DFT results

At the r2SCAN meta-GGA level, Li5Cr3O8 [C2] shows a largest atomic moment of 2.01 μB, a magnetisation of 0.61 T and a lead of parallel spins over the best other order of 6 meV per magnetic atom.

According to r2SCAN+U, NiMn2F6 [P42/mnm] has a volume of 12.5 Å³ per atom.

According to r2SCAN+rVV10, CsLiMn2As2 [P4mm] has a net magnetic moment of 0.00 μB per atom.

According to r2SCAN meta-GGA, Hf6Co16Ge7 [Fm-3m] has a largest atomic moment of 1.26 μB, a magnetisation of 0.00 T, a size of the spin polarisation at Fermi level of 0.0 % and a lead of parallel spins over the best other order of -37 meV per magnetic atom.

According to DFT (PBE), YRu4B4 [P42/n] has a formation energy of -0.47 eV per atom.

At the r2SCAN meta-GGA level, LiAl2B2 [R-3m] shows a density of B p states at the Fermi level of 0.091 per eV per atom of any kind.

At the HSEsol level, SrMg2Bi2 [P-3m1] shows a theoretical band gap of 1.14 eV.

According to r2SCAN meta-GGA, Ca6NiAl2 [Immm] has a largest atomic moment of 0.16 μB, a magnetisation of 0.02 T and a lead of parallel spins over the best other order of 62 meV per magnetic atom.

According to r2SCAN meta-GGA, Hf2SiO6 [P-1] has a formation energy of -3.47 eV per atom.

At the r2SCAN+rVV10 level, CsCl-type sodium fluoride shows a net magnetic moment of 0.00 μB per atom.

According to r2SCAN+U, La2Mn2O5 [Ima2] has a volume of 14.5 Å³ per atom.

According to r2SCAN+rVV10, TlAuTe4 [P2/c] has a volume of 34.0 Å³ per atom.

At the r2SCAN meta-GGA level, lanthanum tantalate (LaTaO4) [Cmc21] shows a density of 7.76 g/cm³, an energy above competing phases of -49 meV/atom and a cohesive energy of 7.39 eV/atom.

At the r2SCAN meta-GGA level, BiPtOsO6 [P312] shows a formation energy of -0.99 eV per atom.

At the r2SCAN+U+rVV10 level, vanadium dioxyfluoride (VO2F) [Pmn21] shows a formation energy of -2.42 eV per atom.

According to r2SCAN+U, La2FeVO6 [P21/c] has a formation energy of -3.05 eV per atom.

At the DFT (PBE) level, ScCuGe [P-62m] shows a volume of 16.4 Å³ per atom.

According to DFT (PBE), Li3FeS4 [I-42m] has a formation energy of -0.72 eV per atom.

At the evGW0 from PBE level, K2SnGeF6 [Pm] shows a least direct gap by evGW0 of 6.95 eV.

At the r2SCAN meta-GGA level, Li2SrH4 [Cmmm] shows a theoretical least direct gap of 1.73 eV.

At the r2SCAN+U level, Ni3HfB2O8 [P21/c] shows a largest atomic moment of 1.70 μB, a magnetisation of 0.00 T and a lead of parallel spins over the best other order of -5 meV per magnetic atom.

According to r2SCAN meta-GGA, Y3Zn [Pm-3m] has a net magnetic moment of 0.24 μB per atom.

At the r2SCAN linear response level, TaCoP [Pnma] (transition: Curie) shows a Curie-Weiss temperature by linear response of 414 K and a magnon bandwidth by linear response of 491 meV.

At the r2SCAN+rVV10 level, lead(II) oxide (PbO) [R3] shows a formation energy of -1.23 eV per atom. In experiments on PbO (phase not stated), the formation enthalpy is -52.5 kcal/mol (298 K).

At the r2SCAN meta-GGA level, CaRh2Si2 [I4/mmm] shows a volume of 16.6 Å³ per atom.

According to HSE06 hybrid DFT, orpiment (arsenic trisulfide) [P21/c] has a theoretical least direct gap of 3.12 eV. In experiments on As2S3 (phase not stated), the smallest direct gap is 2.9 eV (single crystal, 10 K, strong direct-transition edge, optical absorption).

According to r2SCAN meta-GGA, rubidium hexafluoroplumbate (Rb2PbF6) [Cmcm] has an electronic permittivity by r2SCAN of 2.49.

At the r2SCAN meta-GGA level, Ra4SrUO8 [P-1] shows a formation energy of -3.05 eV per atom.

At the DD-r2SCANH with spin-orbit coupling level, Ga4AlAs5 [I-4] shows an excess of the least direct gap over the band gap by DD-r2SCANH of 0.00 eV.

According to r2SCAN meta-GGA, indium bismuthide (InBi) [P6/mmm] has a formation energy of 0.06 eV per atom.

At the r2SCAN+rVV10 level, CsLiPbO3 [P21/m] shows a formation energy of -1.52 eV per atom.

At the r2SCAN+rVV10 level, CoMnMoO6 [P42nm] shows a spin polarisation of a current along its best direction of 0.0 %, a largest altermagnetic splitting of 0.00 eV, a mean altermagnetic splitting of 0.000 eV and a lead of the best altermagnetic order over the best other of -15.1 meV per magnetic atom.